Compound; System; Method; Remark; Electronic contribution to the reaction energy [eV]; Reaction free energy at 200 °C with each gas at 1 bar [eV]; Reaction free energy at 300 °C with each gas at 1 bar [eV]; Reaction free energy at 400 °C with each gas at 1 bar [eV]
reaction RhCp(CO)2(g) + 11/8 O2(g) → Rh(s) + 3/4 CpH(g) + 5/4 CO2(g) + 2 CO(g) + 1/4 H2O(g); -; r2SCAN+rVV10//rev-vdW-DF2; this method missed its lab check, putting depositions too far uphill; -4.15; -5.45; -5.70; -5.95
reaction MoO2(acac)2(g) + 11/3 O3(g) → Mo(s) + 10 CO(g) + 7 H2O(g); acac: acetylacetonate; RPBE//rev-vdW-DF2; this method missed its lab check, putting depositions too far uphill; -16.47; -26.25; -28.15; -30.04
the reaction MoBr4(g) + 3/2 Si2H6(g) → MoSi2(s) + SiBr4(g) + 9/2 H2(g); -; RPBE//rev-vdW-DF2; this method missed its lab check, putting depositions too far uphill; -3.17; -4.42; -4.65; -4.88
reaction ScCp2Cl(g) + SiCl4(g) + 5/2 H2(g) → ScSi(s) + 5 C2H2(g) + 5 HCl(g); -; rev-vdW-DF2; this method missed its lab check, putting depositions too far uphill; 16.09; 11.24; 10.32; 9.40
reaction Co(iPr-amd)2(g) + 12 Zn(C2H5)2(g) → Co(s) + 12 Zn(g) + 30 C2H4(g) + 4 HCN(g) + 15 H2(g); iPr-amd: N,N'-diisopropylacetamidinate; r2SCAN+rVV10//rev-vdW-DF2; this method missed its lab check, putting depositions too far uphill; 45.71; 10.52; 4.21; -2.08
the reaction 3 ZrI4(g) + 2 SiCl4(g) + 6 H2(g) → ZrSi2(s) + 2 ZrCl4(g) + 12 HI(g); -; r2SCAN+rVV10//rev-vdW-DF2; this method missed its lab check, putting depositions too far uphill; 8.98; 6.31; 5.83; 5.36
the reaction Sc(Me-amd)Cp2(g) + 4 [Al(CH3)2Cl]2(g) → Al3Sc(s) + AlCp(g) + 4 Al(CH3)Cl2(g) + 19/2 C2H4(g) + 2 HCN(g) + 5 H2(g); Me-amd: N,N'-dimethylacetamidinate; r2SCAN+rVV10//rev-vdW-DF2; this method missed its lab check, putting depositions too far uphill; 21.27; 9.01; 6.78; 4.57
the reaction NiCp(NO)(g) → Ni(s) + 5/2 C2H2(g) + NO(g); -; rev-vdW-DF2; this method missed its lab check, putting depositions too far uphill; 6.28; 4.02; 3.60; 3.18
reaction Pt(acac)2(g) + 23 O3(g) → Pt(s) + 10 CO2(g) + 23 O2(g) + 7 H2O(g); acac: acetylacetonate; RPBE//rev-vdW-DF2; this method missed its lab check, putting depositions too far uphill; -81.91; -92.66; -94.96; -97.20
the reaction HfF4(g) → HfF4(s); -; r2SCAN+rVV10//rev-vdW-DF2; this method missed its lab check, putting depositions too far uphill; -2.72; -1.64; -1.43; -1.23
the reaction Cu(hfac)2(g) + 21/8 O2(g) → Cu(s) + 5/2 CF4(g) + 7/4 CO2(g) + 23/4 CO(g) + 2 HF(g); hfac: hexafluoroacetylacetonate; optB88-vdW//rev-vdW-DF2; this method missed its lab check, putting depositions too far uphill; -7.91; -14.66; -15.95; -17.23
reaction Ru(hfac)2(CO)2(g) + 7/2 O2(g) → Ru(s) + 5 CF2O(g) + CO2(g) + 6 CO(g) + 2 HF(g); hfac: hexafluoroacetylacetonate; r2SCAN+rVV10//rev-vdW-DF2; this method missed its lab check, putting depositions too far uphill; -6.66; -14.79; -16.34; -17.89
reaction 3 HfN(s) + (CH3)3CNH2(g) → Hf3N4(s) + 5/4 C(s) + 11/4 CH4(g); -; optB88-vdW//rev-vdW-DF2; not checked against measurements; -1.67; -2.86; -3.06; -3.26
reaction Ni(iPr-amd)2(g) + AlH3(N(CH3)3)(g) → NiAl(s) + 2 CH3CH(CH3)NC(CH3)NC(CH3)CH3(g) + N(CH3)3(g) + 5/2 H2(g); iPr-amd: N,N'-diisopropylacetamidinate; optB88-vdW//rev-vdW-DF2; this method missed its lab check, putting depositions too far uphill; -0.21; -3.12; -3.65; -4.17
reaction 2 WOCl4(g) + 3/2 Si2H6(g) → W(s) + WO2Cl2(g) + 3 SiCl2(g) + 9/2 H2(g); -; optB88-vdW//rev-vdW-DF2; this method missed its lab check, putting depositions too far uphill; 1.33; -2.16; -2.82; -3.47
reaction Ta(N(CH3)2)5(g) + (CH3)3CNH2(g) → TaN(s) + CH3C(CH2)CH3(g) + 5/2 C2H2(g) + 5 HCN(g) + 23/2 H2(g); -; rev-vdW-DF2; this method missed its lab check, putting depositions too far uphill; 17.70; 2.61; 0.10; -2.44